SrCaRu2O6 (Amm2), -3% uniaxial strain along [010]; PBEsol; mean atomic volume 11.2 A^3/atom
RuV (Pm-3m, #221), on the lattice of VFe; PBEsol; mean nearest-neighbour distance 2.458 Å; avg. NN distance at the Ru site (8 neighbors) 2.458 Å